Computed values

| Compound | System | Method | Remark | Result |
|---|---|---|---|---|
| gas-phase reaction SiBr4 + H2S → SiBr3(SH) + HBr | - | ωB97M-V//PBE0-D3(BJ) | not checked against measurements | heat of reaction at 298 K (ΔH, negative if exothermic) 25.8 kJ mol⁻¹; Gibbs free energy change of the reaction at 298 K and 1 bar 21 kJ mol⁻¹; Gibbs free energy change of the reaction at 500 K and 1 bar 18 kJ mol⁻¹; Gibbs free energy change of the reaction at 700 K and 1 bar 13 kJ mol⁻¹ |
| reaction MoO2Cl2(g) + 5 SiH2I2(g) → MoSi2(s) + SiCl2(g) + 2 SiO(g) + 5 H2(g) + 5 I2(g) | - | CCSD(T) with measured sublimation enthalpies and rev-vdW-DF2's formation energy of the solid | - | reaction enthalpy at 298 K 7.28 eV |
| adsorbed CF₃CHO on Rh(211) | - | RPBE//rev-vdW-DF2 | the same calculation in rev-vdW-DF2 missed its lab check on binding energies | harmonic Gibbs free energy of adsorption at 10 Pa and 200 °C 0.63 eV; harmonic Gibbs free energy of adsorption at 10 Pa and 300 °C 0.91 eV; harmonic Gibbs free energy of adsorption at 10 Pa and 400 °C 1.18 eV |
| CH₃CH₂CH₂CH₂* dissociation to CH₃CH₂CH₂CH* + H* on the (110) face of the γ phase of TiAl, Al-terminated | - | rev-vdW-DF2 | this method missed its lab check | Ea from the adsorbed reactant 0.74 eV |
| stepwise complex formation equilibrium [MoF₆(H₂O)] + F⁻ ⇌ [MoF₇]⁻ + H₂O in aqueous medium | - | DLPNO-CCSD(T)/CBS//B3LYP-D4 plus ωB97M-V/SMD solvation with no outer waters | the same calculation in ωB97M-V/SMD missed its lab check; the method's mean absolute error on like measurements is 9.5 log units | log₁₀ K_bind (25 °C) 24.3 |
| F-decorated bcc W(110)/fcc Cu(111) interface (7 F atoms per nm²) | written bottom/top, 14:18 surface unit cells matched, mismatch strain up to 1.3%, each crystal twisted by 6° from the previous one (close-packed rows) | PBEsol + Landauer transport | the same calculation in r2SCAN missed its lab check on sharp joins of pure metals; an idealized interface; a lower structure may exist | AR 2.02 fΩ m²; average electron reflection coefficient, incident from the bottom W 62.7 %; mean electron reflection probability for incidence from the upper Cu 70.5 %; Landauer conductance divided by cross-sectional area 0.3296 ×10¹⁵ S/m² |
| gas-phase formation of NbBr₄I and AlBrI₂ from NbBr₅ and AlI₃ via ligand exchange | - | ωB97X-D3(BJ) | - | entropy of reaction at 298 K and 1 bar 17.7 J/(mol K); zero-point energy correction to the reaction enthalpy 0.0 kJ mol⁻¹ |
| Ni(CH₃C(O)CHC(CH₂)O) adsorbate on NiSi₂(111) with Si termination | - | RPBE//rev-vdW-DF2 | the same calculation in rev-vdW-DF2 missed its lab check | reaction energy to form it from solid nickel and gaseous CH₄, H₂O and H₂ 5.72 eV |
| gas-phase dissociation TeMe(NCO) → Te(NCO) + CH3 | - | B2GP-PLYP-D3(BJ)//ωB97X-D3(BJ) | not checked against measurements | bond dissociation energy at 0 K 2.18 eV |
| hydroxylated α-cristobalite SiO₂(101) with 4.9 single silanols per nm², after adsorption of 1.2 HCl per nm² | reaction HCl(g) → HCl(surface, split or whole), surface unit cell of 1.63 nm² | HSE06//r2SCAN+rVV10 | not checked against measurements | mean reaction energy between zero coverage and this coverage -0.41 eV; interval-averaged reaction energy (coverage from 0.6/nm² to the current coverage) -0.46 eV |
| bixbyite diindium trioxide | (Si_{In} + N_{O}) complex, charge 0, C1 symmetry, local vibrational mode: the 6th highest of 7 found about its light atoms, in a phonon gap | r2SCAN | its lab check passed, but had no case like this; the structure may be metastable in r2SCAN | vibrational frequency in the harmonic approximation 278 cm-1; harmonic vibrational frequency with the defect's ¹⁴N replaced by ¹⁵N 278 cm-1; harmonic frequency with the defect's ²⁸Si replaced by ³⁰Si 277 cm-1; harmonic vibrational frequency with ¹⁸O substituted for ¹⁶O at an O site 1.72 Å from the defect Si atom 274 cm-1 |
| gaseous TeCl(NH2)⁺ | doublet, cation of: amidochlorotellurium | ωB97X-D3(BJ) | - | internuclear separation R(Te–Cl) 2.244 angstrom; internuclear separation R(Te–N) 1.923 angstrom; Cl–Te–N angle 96 ° |